Calculated properties

C2 Re1 Tb2 in No. 62; r²SCAN (remark: 4f moments left out); net magnetization: 0.00 μB/atom
Sr2LaO3 in P-3m1; r²SCAN; net magnetization: 0.00 μB/atom
Cu3 Ni1 Sr4 in No. 187; r²SCAN; net magnetization: 0.00 μB/atom
Al4 C2 Mn3 Si2 in No. 15; r²SCAN; net magnetization: 0.00 μB/atom
Cs1 Hf1 Mo1 N4 Rb1 in No. 198; r²SCAN; net magnetization: 0.00 μB/atom
C2 N1 Ti3 in No. 71; r²SCAN; net magnetization: 0.00 μB/atom
CaDyNi3P3O in P4/nmm; r²SCAN (remark: 4f moments left out); net magnetization: 0.00 μB/atom
Co1 Mn1 O4 Rb1 in No. 11; r2SCAN+U; net magnetization: 0.00 μB/atom
Br1 Cl1 Cs1 In1 O3 Te1 in No. 14; r²SCAN; net magnetization: 0.00 μB/atom
O4 Sn3 Zn1 in No. 225; HSE06; net magnetization: 0.00 μB/atom
Ge8 Sr1 in No. 164; HSE06; net magnetization: 0.00 μB/atom
TiWO5 in P4/nmm; HSE06; net magnetization: 0.00 μB/atom